O6 Sb2 U1 in No. 12, 2D sheet, 1 layer | rVV10 | ionization energy: 6.43 eV
F1 Ir1 S1 in No. 156, 2D sheet, 4 layers | HSE06+D3(BJ) (remark: doubtful) | ionization energy: 4.15 eV
Ca1 O4 Pu1 in No. 166, (112̄0)-oriented surface, 7.7 Å film | PBEsol+U | ionization energy: 4.95 eV
CsLiCd3O4 in Cm, (010) surface, 3.7 Å film | HSE06 | ionization energy: 4.05 eV